Computed values

* InGaZnO4 (amorphous, quench rate = 3 K/ps), O atom (of a hydroxyl; neighbours Zn at 1.97 Å (which has 4 O), Zn at 2.05 Å (4 O), In at 2.23 Å (6 O); H at 0.988 Å; 0.99 Å from the defect) at interstitial H (charge +1; as a hydroxyl; nearest metals In at 2.3 Å, Zn at 2.4 Å, Zn at 2.4 Å, Ga at 2.7 Å and In at 2.8 Å), 1 eV broadening, energy scale calibrated to ZnO's measured peak: r²SCAN with half a core hole (remark: such values missed their lab check; a learned potential made the glass; includes a lasting rearrangement of the glass) photon energy at which the O K-edge absorption cross section first reaches 0.25 Mb 533.73 eV, spectral centroid Ec of the oxygen K-edge absorption in the range 528 to 548 eV 540.24 eV, O K-edge XANES peak energy (peak 1 of 3) 535.0 eV, energy of the 2nd of 3 maxima in the oxygen K-edge X-ray absorption spectrum 537.6 eV, photon energy at the 3rd of 3 O K-edge absorption maxima 540.8 eV